Calculated properties

HgGeSeTe (P4/mmm) by PET-OMat-S (machine-learned potential) => elastic constant C44 14.68 GPa, Poisson's ratio (Hill average) 0.314, longitudinal speed of sound in a polycrystal 3.321 km/s, transverse speed of sound in a polycrystal 1.729 km/s, elastic Debye temperature 193.7 K
LiSbSeTe (P3m1) by DFT-PBE => volume 26.2 Å³/atom
TiTaC2 (#166), (0001)-plane biaxial strain: +1%, cell clamped out of plane by SevenNet-0 (machine-learned potential) => energy relative to the unstrained cell 3.968 meV/atom, mean in-plane stress, positive in tension 5.791 GPa
TiMoRu3Co3 (P-4m2) by DFT-PBEsol => density of states within about 0.2 eV of the Fermi level 1.037 states/eV per atom